First-principles data

With SevenNet-l3i5 (machine-learned potential), we obtain for FeCoPt<sub>5</sub> [R3m] (+0.5% uniaxial strain parallel to [0001]) a mean atomic volume of 14.5 Å^3/atom.
Calculations on SnPt<sub>3</sub>Te<sub>8</sub> [P2/m] with DFT-PBEsol (remark: doubtful: it relaxed to a cell whose proportions differ from the given one's by over 8%) yield a mean atomic volume of 25.7 Å^3/atom.